Task: estimate the PET-OMat-S (machine-learned potential) result for MgCu2SiS4 (Pc, no. 7).
Answer: VRH shear modulus G 27.59 GPa, isotropic Young's modulus in the Voigt–Reuss–Hill (VRH) scheme 73.50 GPa, Poisson's ratio from the Hill-averaged bulk and shear moduli 0.332, isotropic aggregate V_P 5.714 km/s, isotropic aggregate V_S 2.865 km/s and θ_D^el 358.5 K

Q: What does SCAN0 give for LaNaS2 (R3m)?
A: The cell volume per atom is 26 Å³/atom.

Task: estimate the PET-MAD-S 1.6 (machine-learned potential) result for CsKScInCl6 (R3).
Answer: formation energy -2.1 eV per atom

Q: What does LDA give for In4ZnP4Se (R3m, no. 160)?
A: The cell volume per atom is 24 Å³/atom.

Q: What does r2SCAN0 give for SnMgS2 (P63mc, no. 186)?
A: The theoretical minimum direct band gap is 3.296 eV.

Q: What does HSE give for Ga3In3Sb2As4 (Cm, no. 8)?
A: The theoretical band gap is 0.3 eV.

Task: estimate the r2SCAN0 result for cubic barium stannate.
Answer: theoretical band gap 4.1 eV
As measured, it has a band gap of 3.1 eV (perovskite).

Q: What does rSCAN give for WSi2C3 (Imm2, no. 44) (uniaxial strain ∥ [001]: +1.5%)?
A: The mean density of states in a window of roughly ±0.2 eV centred on E_F is 0.367 states/eV per atom.

Q: What does B1WC give for CaAl4O7 (C2/c)?
A: The theoretical band gap is 5.6 eV.

Q: What does MS0 give for CsBrF2 (R-3m, no. 166) ((0001) in-plane biaxial strain of -1.5%)?
A: The cell volume per atom is 24 Å³/atom.

Q: What does mTASK give for CuPt (Pm-3m, no. 221)?
A: The mean density of states in a window of roughly ±0.2 eV centred on E_F is 1.145 states/eV per atom and the average electron speed at the Fermi level is 3.191 10⁵ m/s.

Q: What does r²SCAN give for ordered Mg0.2Zn0.8S0.6Te0.4 (Imm2, no. 44)?
A: The static dielectric constant κ is 9.

Task: estimate the B1WC result for molybdenum dibromide dioxide (MoO2Br2) (Cc, no. 9).
Answer: theoretical minimum direct band gap 2.238 eV

Task: estimate the GGA-PBEsol result for CaNa2Cl4 (C2/m, no. 12).
Answer: θ_D^el 218.4 K

Q: What does MVS give for BaNa4P2 (R-3m, no. 166)?
A: The hole effective mass (harmonic mean over directions) is 0.849 m_e.

Task: estimate the GGA-PBEsol result for Sr2CAs2ClBr (Cm) (-1.5% uniaxial strain along [010], other dimensions held).
Answer: theoretical minimum direct band gap 1.187 eV

Task: estimate the GGA-PBEsol result for ordered Mg0.4Cd0.6S0.6Se0.4 (R3m, no. 160).
Answer: min. optical phonon freq. at Γ (imag. as negative) 26.68 cm⁻¹

Q: What does r²SCAN give for Sc2Sr2O5 (C2/m, no. 12)?
A: The shortest Sr nearest-neighbour distance is 2.473 angstrom and the largest Sr–ligand distance in the first coordination shell is 2.889 angstrom.

Q: What does r²SCAN give for ordered Hf0.75Ti0.25Ir (Imm2, no. 44)?
A: The length of lattice vector a is 6.051 angstrom, the lattice parameter b is 7.027 angstrom, the c lattice constant is 6.304 angstrom, the density is 16.75 g/cm^3, the average nearest-neighbor distance ⟨d_NN⟩ is 2.713 angstrom and the shortest Hf nearest-neighbour distance is 2.737 angstrom.

Task: estimate the GGA-PBEsol result for LiAgGa2Te4 (I-4).
Answer: isotropic aggregate V_P 3.283 km/s, isotropic aggregate V_S 1.669 km/s and θ_D^el 180.2 K

Q: What does GGA-PBEsol give for BiCe2O2 (I4/mmm, no. 139)?
A: The mean density of states in a window of roughly ±0.2 eV centred on E_F is 2.638 states/eV per atom, the spin polarisation in the vicinity of the Fermi level is 90.88 % and the largest single-site spin moment (m_max) is 0.502 Bohr magnetons.

Task: estimate the MS2 result for CdSnSe2 (P4/mmm).
Answer: cell volume per atom 25 Å³/atom

Q: What does HSE give for Co2NiGe2 (P3m1, no. 156)?
A: The mean density of states in a window of roughly ±0.2 eV centred on E_F is 0.274 states/eV per atom, the VRH shear modulus G is 78.06 GPa, the isotropic Young's modulus in the Voigt–Reuss–Hill (VRH) scheme is 206.1 GPa, the C11 is 322.1 GPa, the C12 is 188.1 GPa and the C13 is 79.48 GPa.

Q: What does HSE12s give for AgCo2Sc (P4/mmm, no. 123)?
A: The mean density of states in a window of roughly ±0.2 eV centred on E_F is 0.451 states/eV per atom, the spin polarisation in the vicinity of the Fermi level is -18.65 % and the largest single-site spin moment (m_max) is 1.869 Bohr magnetons.

Q: What does RS-DDH give for Mg2CaP2O8 (P-3, no. 147)?
A: The theoretical band gap is 9.0 eV.

Q: What does GGA-PBEsol give for Al3PAs2 (P3m1, no. 156) ((0001) plane strained biaxially by +2.4%, remaining dimensions unchanged)?
A: The E_strained − E_unstrained is 14.14 meV atom⁻¹ and the average of the two in-plane principal stresses (tension taken as positive) is 4.099 GPa.

Task: estimate the HSE result for Ce2N2Se (P-3m1, no. 164) ((0001) plane strained biaxially by -3%, remaining dimensions unchanged) (remark: without LO-TO splitting).
Answer: highest Γ-point phonon frequency 489 cm⁻¹

Q: What does r²SCAN give for wurtzite magnesium selenide (P63mc, no. 186) ((10-10) in-plane biaxial strain of -4.5%)?
A: The cell volume per atom is 25 Å³/atom.

Q: What does PET-OMat-S (machine-learned potential) give for Cu2ScLa (P4/mmm, no. 123)?
A: The VRH shear modulus G is 23.17 GPa, the isotropic Young's modulus in the Voigt–Reuss–Hill (VRH) scheme is 62.18 GPa, the C11 is 80.09 GPa, the C12 is 52.82 GPa, the C13 is 55.05 GPa and the C33 is 113.2 GPa.

Q: What does HSE give for CaHg (Cmcm)?
A: The theoretical band gap is 0.0 eV.
As measured, CaHg (B2 (CsCl type), Pm-3m) has a band gap of 0 eV (a metal, no gap).

Task: estimate the HSE result for FeNaO6Cl (P312, no. 149).
Answer: largest single-site spin moment (m_max) 1.814 Bohr magnetons

Task: estimate the GGA-PBEsol result for RaSnO3 (Pm-3m) (remark: doubtful: two programs disagree under PBEsol).
Answer: static dielectric constant κ 20